Computed values

Formula  Space group  System  Theory  Result
GeSc₂S₄  C2/m  -  r2SCAN  mean distance from the Sc site to its 6 nearest neighbours 2.601 Å
Ge₂Si₅  R3m  -  PBEsol  calculated band gap 0.40 eV
Ga₂PtSrSi  I4mm  at 10 GPa  r2SCAN  lattice constant a 4.151 Å; lattice constant c 10.45 Å; density 8.303 g/cm³; mean distance to the nearest neighbour 2.552 Å; shortest distance from Si to its first shell of neighbours 2.340 Å; longest distance from Si to its first shell of neighbours 2.570 Å
SnCdSe2  P3m1  -  GW (G0W0@HSE06)  calculated band gap 0.98 eV